Rb₃AuSn₄(100) surface [No. 59], 7.1 Å slab / HISS / ionization potential: 3.3 eV
Ag₂CdSiS₃Se(010) surface [No. 8], 3.9 Å slab / HSE06 / ionization potential: 6.2 eV
BaBePH(11-20) surface [No. 156], 13.9 Å slab / HSE06 / ionization potential: 4.0 eV
CsInBr3 [P-1], (010) surface, 15.0 Å film / PBEsol / ionization potential: 5.8 eV
In₅PAs₂Sb₂(100) surface [No. 119], 6.6 Å slab / r2SCAN / ionization potential: 4.8 eV
Cs₅CuBi₂(11-20) surface [No. 166], 16.1 Å slab / HSE06 / ionization potential: 2.3 eV
FrLuS₂(11-20) surface [No. 194], 6.0 Å slab / r2SCAN / ionization potential: 3.9 eV
CsAuTe, (001) film, about 14 Å thick / HSE06 / ionization potential: 4.0 eV
Li2HgSiSe4 [I-42m], (100) surface, 14.3 Å film / HSE06 / ionization potential: 5.6 eV
Bi₂Sb₄S₃Te₆ [No. 8], ultrathin sheet, number of layers: 1 / rVV10 / ionization potential: 5.4 eV
ZnIn₄P₄S(11-20) surface [No. 160], 4.1 Å slab / HSE06 / ionization potential: 5.9 eV
InGa3Te2Se2 [Cm], sheet, 1 layer / LDA (remark: doubtful) / ionization potential: 5.5 eV
CaC4O4 [I41/amd], (110) surface, 4.9 Å film / TASK / ionization potential: 7.1 eV
CsIF₆(11-20) surface [No. 148], 4.1 Å slab / HISS / ionization potential: 8.7 eV
CaBi₂O₆(11-20) surface [No. 162], 8.3 Å slab / r2SCAN / ionization potential: 7.4 eV
In₂Al₃P₄Sb(11-20) surface [No. 160], 8.2 Å slab / sX-LDA / ionization potential: 5.5 eV